DFT results

CsCl-type NiAl(110) under a thin melt-quenched Ta layer, layer of 26 atoms per nm², mean of 2 samples, 93 Å² surface cell by r²SCAN (remark: not checked against measurements; a learned potential made the layer; so thin a layer can crystallize, which makes the result depend on the cell) -> fraction of reflected electrons that keep their in-plane wavevector 0.67, fraction of electrons reflected into another band 0.08
pristine Ir(111), In atom (in C2H6In; bonded to 2 C, and to 3 Ir of the surface) of the adsorbed product of the step InMe3 → InMe2* + Me*, coverage 0.98 per nm² by RPBE ΔSCF on r²SCAN+rVV10 geometries (remark: its lab check passed, but had no case like this; its calibration, in a metal, may not carry over; the product may have lower forms) -> core-level In 3d5/2 binding energy (from the Fermi level, calibrated to one measured line) 443.44 eV
a Si dangling bond (backed by three C) near the interface of nitrided SiO2 on the polar faces of 4H-SiC, 0.7 Å into the 4H-SiC from interface 1, the Si face, (0001), of 4H-SiC against nitrided SiO2, total charge +1, reaction: Si-H + H in a bond of the channel → bare Si + H2 by r²SCAN + transition-state theory with a kT/h prefactor (remark: one path at one site in one model; the bonds that change differ from those named; the same calculation in HSE06 missed its lab check) -> log10 of the zero-point-corrected forward rate per second (at 125 °C) 6.7, log10 of the zero-point-corrected forward rate per second (at 400 °C) 9.5, log10 of the zero-point-corrected reverse rate per second (at 125 °C) -0.9, log10 of the zero-point-corrected reverse rate per second (at 400 °C) 5.0
a bilayer of MoSSe (S-Mo-Se from the bottom) on MoSSe (Se-Mo-S from the bottom) in AbA BcB stacking, sites lettered from the bottom, anions in capitals by rev-vdW-DF2 with spin-orbit coupling (remark: not checked against measurements) -> splitting of the top two valence bands at K 79 meV, mean electrostatic potential at the upper layer's atoms minus the lower's -73.9 mV
non-crystalline In–Ga–Zn oxide with [In]:[Ga]:[Zn] = 1:1:2, H atom (of a hydroxyl; nearest O at 1.012 and 1.61 Å; its O has Ga at 1.87 Å (which has 4 O), Zn at 1.93 Å (4 O)) at interstitial H (charge +1; as a hydroxyl; nearest metals Zn at 2.3 Å, Ga at 2.4 Å, Ga at 2.7 Å, Zn at 2.9 Å and Zn at 3.1 Å) by r²SCAN (remark: such values missed their lab check, which had only other elements; a learned potential made the glass; includes a lasting rearrangement of the glass) -> quadrupole coupling C_Q of ²H 0.168 MHz, field-gradient asymmetry η 0.10
magnesium monoxide, Mn_Mg center, in its lowest form at each charge by HSE (remark: the supercell may bias an open shell's anisotropy; not checked against measurements) -> change in formation energy at a hydrostatic volume change of -1.5% (charge 0) 59 meV, change in formation energy at a hydrostatic volume change of +1.5% (charge 0) -56 meV, change in formation energy at -2% biaxial strain in the (001) plane in the most favourable orientation (charge 0) 114 meV, change in formation energy at +2% biaxial strain in the (001) plane in the most favourable orientation (charge 0) -96 meV, change in formation energy at -1% strain under uniaxial stress along [110] in the most favourable orientation (charge 0) 25 meV, change in formation energy at +1% strain under uniaxial stress along [110] in the most favourable orientation (charge 0) -25 meV
germanium, Be_Ge center, charge -2, no free-carrier scattering, 1e20 defects/cm³ by HSE06 (partly with r²SCAN force constants) + T-matrix and Boltzmann transport (remark: the same calculation in r2SCAN missed its lab check on dopants that give free carriers; from a small supercell, whose images affect the defect strongly) -> mean phonon-defect scattering rate from the force-constant change alone (0.5 THz) 0.0084 ns⁻¹, mean phonon-defect scattering rate from the force-constant change alone (1 THz) 0.15 ns⁻¹, mean phonon-defect scattering rate from the force-constant change alone (1.5 THz) 0.94 ns⁻¹, mean phonon-defect scattering rate from the force-constant change alone (2 THz) 5.7 ns⁻¹, mean phonon-defect scattering rate from the force-constant change alone (3 THz) 9.4 ns⁻¹, mean phonon-defect scattering rate from the force-constant change alone (4 THz) 7.0 ns⁻¹
TiCl(ads) on TiSi2(021) (C49 structure, Si termination, a < c < b) by rev-vdW-DF2 -> net Bader charge on the adsorbate 0.65 e, work function change on adsorption (one adsorbate per 1.36 nm²) 0.29 eV, highest harmonic wavenumber of the adsorbate 433 cm-1
F_O defect in a-In-Ga-Zn-O with a cation ratio of In:Ga:Zn = 1:3:2, charge -1, as a fluoride ion, with two electrons trapped near it, with F bonded to Ga at 1.89 Å, In at 2.20 Å, In at 2.57 Å by r²SCAN (remark: a learned potential made the glass; the ion has left its site, so it's more like an interstitial near a neutral vacancy) -> highest harmonic wavenumber of the defect's atoms, with the host held 479 cm-1, Bader charge of that F -0.80 e
N(CH3)2-covered Si-terminated HfSi(210) surface (cell axes b < c < a), 1.07 nm² cell by rev-vdW-DF2 (remark: not checked against measurements; the surface itself rearranges) -> mean formation energy per adsorbate (6.5 per nm², against CH4(g), NH3(g) and H2(g)) 1.80 eV
gas-phase dissociative ionization e⁻ + BMe2(OH2) → BMe2⁺ + H2O + 2 e⁻ by CCSD(T)//ωB97X-D3(BJ) (remark: not checked against measurements) -> thermochemical threshold energy at 0 K 6.25 eV
amorphous HfO2 with 6.7 OH per nm², surface Hf atom (bonded to 6 O, and to F of the adsorbate; 3.1 Å below the adsorbate-free surface's top heavy atom) beside reacted ClF3 (split into ClF (with no bond to the surface) and 2 × F (on Hf)), coverage 0.84 per nm² by HSE06 ΔSCF on r²SCAN+rVV10 geometries (remark: its lab check passed, but had no case like this; one small patch, and a learned potential made the glass; its calibration, in a metal, may not carry over; other products may be lower; less sure for a transition metal in a compound) -> core-level Hf 4f7/2 binding energy (from the vacuum level of the adsorbate-free surface, calibrated to one measured line) 20.78 eV
Si0.5Ge0.5(100) (2×1) reconstruction with one Cl on each atom of the dimers, etch step (*Ge)(*GeCl)(*Si)SiCl + Cl2(g) → (*Ge)(*GeCl)SiCl2 + *SiCl (Cl2 breaking the Si-Si back bond), 1.22 nm² cell by rev-vdW-DF2//r²SCAN+rVV10 (remark: not checked against measurements; one random arrangement of the alloy) -> adsorption energy before reaction (negative if bound) -0.19 eV, reaction energy (from the separated reactants to the product) -1.70 eV
intermediate in the aqueous cleavage of the Zn-O bond of Zn(OH)(H2O)2-OGa(OH)2(H2O) (a cluster model of an oxide of In, Ga, Zn or Sn, such as IGZO or ITO) by F⁻, 3 further explicit waters, etchant at 1 mol/L, a path on which the metal first binds the new group; at this point: with the bond whole and a new group other than water on the metal by B3LYP-D4/C-PCM -> Zn-O distance (bond to the leaving group) 2.037 Å, Zn-F distance (new bond) 1.922 Å, angle between the new bond and the bond to the leaving group 104 degrees
cubic diamond (carbon), Co_C center, with the pure elements as reservoirs by r²SCAN with HSE06 band edges (remark: not converged with the cell's size; not checked against measurements) -> formation energy with Fermi level in mid gap 6.81 eV, most stable charge with Fermi level in mid gap 0.00 e
C2H6 on β-Si3N4(0001) with surface coverages of 6.0 NH2/nm² and 6.0 NH/nm², coverage 0.67 per nm², intact by r²SCAN+rVV10 -> shortest nonbonded distance from adsorbate H to surface H 2.40 Å, largest change in C-H bond length on adsorption 0.002 Å, largest change in C-C bond length on adsorption 0.001 Å
amorphous In-Ga oxide (In:Ga = 1:1), H atom (of a hydroxyl; nearest O at 0.970 and 2.25 Å; its O has Ga at 1.94 Å (which has 4 O), In at 2.15 Å (5 O)) at interstitial H (charge -1; as a hydroxyl; nearest metals Ga at 2.4 Å, In at 2.6 Å, Ga at 2.9 Å, Ga at 3.0 Å and Ga at 3.1 Å) by r²SCAN (remark: such values missed their lab check, which had only other elements; a learned potential made the glass; metals trap two of the electrons, and in HSE06 such forms are almost never as stable as charge +1; includes a lasting rearrangement of the glass) -> quadrupole coupling C_Q of ²H 0.285 MHz, field-gradient asymmetry η 0.04
5-layer stack of WSe2 in AbA CaC AbA BcB CbC stacking, sites lettered from the bottom, anions in capitals by DFT-LDA (remark: not checked against measurements) -> spacing between the facing atomic planes of layers 1 and 2 (from the bottom) 3.083 Å, spacing between the facing atomic planes of layers 2 and 3 (from the bottom) 3.090 Å, spacing between the facing atomic planes of layers 3 and 4 (from the bottom) 3.088 Å, spacing between the facing atomic planes of layers 4 and 5 (from the bottom) 3.064 Å
zinc-blende aluminum monophosphide in #216, B_P center, charge -2, no free-carrier scattering, 1e20 defects/cm³ by r²SCAN + T-matrix and Boltzmann transport (remark: this method missed its lab check on dopants that give free carriers; the defect's scattering is probably a little low) -> lattice thermal conductivity at 200 K 132 W/(m K), lattice thermal conductivity at 400 K 59.9 W/(m K), lattice thermal conductivity at 600 K 38.5 W/(m K)
surface step CH2CHC(ads) → CHCHC(ads) + H(ads) on CsCl-structured RuSi(110) with mixed Ru/Si termination by harmonic transition-state theory on rev-vdW-DF2 (remark: this method missed its lab check on barriers) -> log10 of the forward rate constant in s⁻¹ (200 °C) -0.4, log10 of the forward rate constant in s⁻¹ (300 °C) 2.0, log10 of the forward rate constant in s⁻¹ (400 °C) 3.6, log10 of the backward rate constant in s⁻¹ (300 °C, per site at unit coverages) 3.8
Li2PtIn in F-43m by r²SCAN (remark: not checked against measurements) -> share of the projected density of states at the Fermi level (Li s orbitals) 6 %, share of the projected density of states at the Fermi level (Li p orbitals) 4 %, share of the projected density of states at the Fermi level (Pt s orbitals) 4 %, share of the projected density of states at the Fermi level (Pt p orbitals) 4 %, share of the projected density of states at the Fermi level (Pt d orbitals) 22 %, share of the projected density of states at the Fermi level (In s orbitals) 5 %
monoclinic (P21/c) HfO2 with La on 6.25% of the cation sites and Mo on 3.12% of the cation sites, stress-free, one quasi-random Hf29La2MoO64 cell by r²SCAN (remark: not checked against measurements) -> shortest edge of the pseudocubic cell 5.154 Å, middle edge of the pseudocubic cell 5.208 Å, longest edge of the pseudocubic cell 5.342 Å
a-In-Zn-O (cation ratio In:Zn = 1:5), O atom (bonded to 3 Zn; 2.81 Å from the defect) at an O vacancy (charge +2; the missing O was bonded to 4 Zn; nearest metals Zn at 2.1 Å, Zn at 2.5 Å, Zn at 2.6 Å, Zn at 2.7 Å and Zn at 3.7 Å) by LAK on r²SCAN geometries (remark: such values missed their lab check; a learned potential made the glass; includes a lasting rearrangement of the glass) -> quadrupole coupling C_Q of ¹⁷O 2.36 MHz
gaseous Ru(CO)5 by PBE0-D3(BJ) -> Ru-C distance (centre to ligand) 1.942 Å, intrinsic atomic orbital charge on the central Ru 0.52 e, Bader charge on the central Ru 0.72 e